- Rb₄KTl₃Br₈ in R-3m: r²SCAN+rVV10 EFG tensor eigenvalue V_zz for K 0.26 ×10²¹ V/m², EFG asymmetry parameter η at the K site 0.00, magnitude of e²qQ/h at the K site 0.386 MHz, highest pure quadrupole resonance frequency of potassium 0.193 MHz, EFG tensor eigenvalue V_zz for Tl 1.03 ×10²¹ V/m², EFG asymmetry parameter η at the Tl site 0.65
- TlYSnBr6 in P-31c: r²SCAN+rVV10 EFG tensor eigenvalue V_zz for Br -12.2 ×10²¹ V/m², EFG asymmetry parameter η at the Br site 0.42, magnitude of e²qQ/h at the Br site 90.8 MHz, highest pure quadrupole resonance frequency of bromine 46.7 MHz
- Ca₂VO₄Br in Pbcm: r²SCAN EFG tensor eigenvalue V_zz for V 4.35 ×10²¹ V/m², EFG asymmetry parameter η at the V site 0.04, magnitude of e²qQ/h at the V site 5.47 MHz, highest pure quadrupole resonance frequency of vanadium 1.17 MHz, EFG tensor eigenvalue V_zz for Br -6.56 ×10²¹ V/m², EFG asymmetry parameter η at the Br site 0.91
- TiVSe₄ in P2/m: r²SCAN+rVV10 EFG tensor eigenvalue V_zz for Ti -3.03 ×10²¹ V/m², EFG asymmetry parameter η at the Ti site 0.49, magnitude of e²qQ/h at the Ti site 18.1 MHz, highest pure quadrupole resonance frequency of titanium 3.79 MHz, EFG tensor eigenvalue V_zz for V 3.19 ×10²¹ V/m², EFG asymmetry parameter η at the V site 0.41
- Ba₂PtAuZn in P2₁/m: r²SCAN EFG tensor eigenvalue V_zz for Zn -4.52 ×10²¹ V/m², EFG asymmetry parameter η at the Zn site 0.96, magnitude of e²qQ/h at the Zn site 13.3 MHz, highest pure quadrupole resonance frequency of zinc 3.55 MHz
- KLiSnF₆ in P-31c: r²SCAN EFG tensor eigenvalue V_zz for K -1.57 ×10²¹ V/m², EFG asymmetry parameter η at the K site 0.00, magnitude of e²qQ/h at the K site 2.30 MHz, highest pure quadrupole resonance frequency of potassium 1.15 MHz, EFG tensor eigenvalue V_zz for Li -0.038 ×10²¹ V/m², EFG asymmetry parameter η at the Li site 0.00
- Pd₃Pt₄Ge in I4/mmm: r²SCAN EFG tensor eigenvalue V_zz for Ge -2.03 ×10²¹ V/m², EFG asymmetry parameter η at the Ge site 0.00, magnitude of e²qQ/h at the Ge site 9.61 MHz, highest pure quadrupole resonance frequency of germanium 1.60 MHz
- Ca11Pd4In9 in Cmmm: r²SCAN EFG tensor eigenvalue V_zz for Pd 11.9 ×10²¹ V/m², EFG asymmetry parameter η at the Pd site 0.32, magnitude of e²qQ/h at the Pd site 189 MHz, highest pure quadrupole resonance frequency of palladium 55.8 MHz
- Ca₂TiReO₆ in P2₁/m: r²SCAN+U EFG tensor eigenvalue V_zz for Ti -0.79 ×10²¹ V/m², EFG asymmetry parameter η at the Ti site 0.42, magnitude of e²qQ/h at the Ti site 4.70 MHz, highest pure quadrupole resonance frequency of titanium 0.988 MHz, EFG tensor eigenvalue V_zz for Re -3.78 ×10²¹ V/m², EFG asymmetry parameter η at the Re site 0.20
- Ti3Nb3GeSi2 in P-62m: r²SCAN EFG tensor eigenvalue V_zz for Si 1.81 ×10²¹ V/m², EFG asymmetry parameter η at the Si site 0.00
- CuIn₃P₂Te₂ in P-4m2: r²SCAN+rVV10 EFG tensor eigenvalue V_zz for Te -26.4 ×10²¹ V/m², EFG asymmetry parameter η at the Te site 0.16
- Sr₂Ni₂GeN in Immm: r²SCAN EFG tensor eigenvalue V_zz for N 0.25 ×10²¹ V/m², EFG asymmetry parameter η at the N site 0.01, magnitude of e²qQ/h at the N site 0.123 MHz, highest pure quadrupole resonance frequency of nitrogen 0.093 MHz
- YZr2Ga in Cmcm: r²SCAN EFG tensor eigenvalue V_zz for Y -1.28 ×10²¹ V/m², EFG asymmetry parameter η at the Y site 0.05, EFG tensor eigenvalue V_zz for Ga 1.69 ×10²¹ V/m², EFG asymmetry parameter η at the Ga site 0.61, magnitude of e²qQ/h at the Ga site 7.00 MHz, highest pure quadrupole resonance frequency of gallium 3.71 MHz
- Y2AgSn3 in Fmmm: r²SCAN EFG tensor eigenvalue V_zz for Ag -2.45 ×10²¹ V/m², EFG asymmetry parameter η at the Ag site 0.84
- Na₅Cr(PO₄)₂F₂ in P-3: r²SCAN+U EFG tensor eigenvalue V_zz for Cr 2.39 ×10²¹ V/m², EFG asymmetry parameter η at the Cr site 0.75, magnitude of e²qQ/h at the Cr site 8.68 MHz, highest pure quadrupole resonance frequency of chromium 4.73 MHz, EFG tensor eigenvalue V_zz for P -2.51 ×10²¹ V/m², EFG asymmetry parameter η at the P site 0.97
- TlCaTiBr6 in C2/c: r²SCAN+U+rVV10 EFG tensor eigenvalue V_zz for Ti 8.45 ×10²¹ V/m², EFG asymmetry parameter η at the Ti site 0.05, magnitude of e²qQ/h at the Ti site 50.5 MHz, highest pure quadrupole resonance frequency of titanium 10.8 MHz